First-principles data

When a regular O atom near the interface of amorphous SiO2 on rutile SnO2(101) (0.8 Å into the amorphous SiO2 from interface 1, total charge +1, reaction: O-H → H on another O, sought towards the channel's middle) is calculated with r2SCAN + harmonic transition-state theory (remark: one path at one site in one model; a route with other bond changes is lower; only H's modes are counted; no tunnelling; not checked against measurements), the kinetic isotope effect on the forward rate, hydrogen over deuterium (at 125 °C) is 3.5, the kinetic isotope effect on the forward rate, hydrogen over deuterium (at 400 °C) is 2.3, the kinetic isotope effect on the reverse rate, hydrogen over deuterium (at 125 °C) is 3.5 and the kinetic isotope effect on the reverse rate, hydrogen over deuterium (at 400 °C) is 2.3.
When Ge dangling bond back-bonded to two Ge and one O near the Al₂O₃/Ge(001) interface (0.3 Å into the Ge from interface 2, the lower (001) face of Ge against Al2O3, total charge 0, reaction: Ge-H + HF → Ge-F + H2) is calculated with r2SCAN + harmonic transition-state theory (remark: one path at one site in one model; the reactants have a lower arrangement; only H's modes are counted; no tunnelling; not checked against measurements), the kinetic isotope effect on the forward rate, hydrogen over deuterium (at 125 °C) is 2.5 and the kinetic isotope effect on the forward rate, hydrogen over deuterium (at 400 °C) is 1.8.
We ran r2SCAN + harmonic transition-state theory on V_O defect in the interface region of SiO₂ on Si(001) (0.0 Å into the Si from interface 1, total charge 0, reaction: Si-Si + NH3 → Si-NH2 + H-Si) (remark: one path at one site in one model; the bonds that change differ from those named; may include a change elsewhere in the stack; more than one step, with one saddle converged; only H's modes are counted, with one too many at the saddle; no tunnelling; not checked against measurements) and found that its kinetic isotope effect on the forward rate, hydrogen over deuterium (at 125 °C) is 3.2, its kinetic isotope effect on the forward rate, hydrogen over deuterium (at 400 °C) is 1.8, its kinetic isotope effect on the reverse rate, hydrogen over deuterium (at 125 °C) is 1.1 and its kinetic isotope effect on the reverse rate, hydrogen over deuterium (at 400 °C) is 1.0.
When a Ga dangling bond with two As and one O back-bond near the Al₂O₃/cation-terminated In₀.₅Ga₀.₅As(001) interface (0.5 Å into the In0.5Ga0.5As from interface 2, the lower cation-terminated (001) face of In0.5Ga0.5As against Al2O3, total charge 0, reaction: Ga• + H2S → Ga-SH + H) is calculated with r2SCAN + harmonic transition-state theory (remark: one path at one site in one model; the released atom ends up bonded, not free; only H's modes are counted; no tunnelling; not checked against measurements), the kinetic isotope effect on the forward rate, hydrogen over deuterium (at 125 °C) is 3.7 and the kinetic isotope effect on the forward rate, hydrogen over deuterium (at 400 °C) is 2.2.